compound & symmetry & system & functional & remark & static dielectric constant \\
\hline
GaAlIn2B2N6 & P1, no. 1 & - & GGA-PBEsol & - & 11.9 \\
BaB$_{2}$PbO$_{6}$ & R$\bar{3}$, rhombohedral & - & GGA-PBEsol & - & 13.5 \\
ZrBaN$_{2}$ & I$\bar{4}$2d, tetragonal & - & r²SCAN & - & 16.8 \\
GaCsSe$_{2}$ & C2/c, monoclinic & - & GGA-PBEsol & - & 9.3 \\
brownmillerite In$_{2}$Sr$_{2}$O$_{5}$ & - & uniaxially strained by +1.6% along [100] & GGA-PBEsol & doubtful & 14.4 \\
PbAg$_{2}$SiS$_{2}$Se$_{2}$ & C2, monoclinic & - & r²SCAN & - & 27.8 \\
K2NaIrH6 & Fm-3m & +0.8% biaxial strain in the (110) plane & r²SCAN & - & 8.2 \\
Au$_{3}$Rb$_{2}$KCs$_{3}$F$_{3}$ & Cm, monoclinic & - & r²SCAN & - & 9.9 \\